Calculated properties

With r2SCAN, harmonic, we obtain for CuPd2Mg [Fm-3m, no. 225] (element: Cu) an RMS displacement of Cu along one axis at 298 K (r2SCAN) of 0.087 Å.
With r2SCAN, harmonic, we obtain for CsCuS [Cmcm] (element: Cu) an RMS displacement of Cu along one axis at 298 K (r2SCAN) of 0.155 Å.
Calculations on CuKTe [P63/mmc, no. 194] (element: Cu) with r2SCAN+rVV10, harmonic yield an RMS displacement of Cu along one axis at 298 K (r2SCAN) of 0.121 Å.